First-principles data

When a near-interface O vacancy in Al2O3/4H-SiC(0001) (0.8 Å into the amorphous Al2O3 from interface 1, the Si face, (0001), of 4H-SiC against Al2O3, at a site bonded to 1 Al + 1 Si) is calculated with HSE06 (remark: one site in one model; a metastable level; a lower structure may be missing; this method missed its lab check), the ε(+2/+1) − E_VBM, 4H-SiC is 1.21 eV, the depth of the +2/+1 charge transition level below the conduction band edge of 4H-SiC is 1.93 eV, the ε(+2/+1) − E_VBM, a-Al2O3 is 2.90 eV and the trap level (+2/+1) below EC of a-Al2O3 is 2.54 eV.